We ran rev-vdW-DF2 on a (10-10)-oriented hcp Tc surface (14.1 Å thick film) (remark: doubtful) and found that its density of states within about 0.2 eV of the Fermi level is 1.046 states/eV per atom.
When the (001) surface of FeTi2S2Se2 (C2/m) (10.5 Å film) is calculated with r2SCAN (remark: doubtful), the surface energy is 1.3 J/m2.
We ran LDA on a neutral V(Pd) center in cubic Mn1 Pd1 (Pm-3m) (32-atom supercell) and found that its net spin moment of the cell is 0.000 μB and its largest spin moment on one atom is 3.570 μB.
When the (0001) surface of LuAl3 (P63/mmc) (9.2 Å film) is calculated with PBEsol, the work function is 4.1 eV.
When a (11-20)-oriented wurtzite MgTe surface (P63mc) (16.0 Å thick film) is calculated with HSE06, the computed band gap is 3.4 eV. Experimentally, bulk MgTe (β, wurtzite, P63mc) has a band gap of 3.49 eV (direct).
We ran PBEsol on Bi substituting for Sn in a sheet of PtZrSnSe6 (1 in 4) and found that its work function is 5.8 eV.
When CdHgZn3S5 (R3m) is calculated with PET-OMat-S (machine-learned potential), the elastic constant C44 is 22.39 GPa, the Poisson's ratio (Hill average) is 0.318, the longitudinal speed of sound in a polycrystal is 4.339 km/s, the transverse speed of sound in a polycrystal is 2.240 km/s and the elastic Debye temperature is 264.0 K.
We ran PBE on a (11-20)-oriented rhombohedral As1 Ga1 In1 Sb1 surface (R3m) (8.8 Å thick film) and found that its surface energy is 0.3 J/m2.